Simulation summary

InGa2P2As (No. 156) by revPBE -> calculated width of the largest electronic gap close to E_F 0.724 eV, calculated E_LUMO − E_HOMO 0.724 eV
Pd2SiGe (010) surface (No. 26), 12.3 Å slab by DFT-r2SCAN -> work function φ 4.32 eV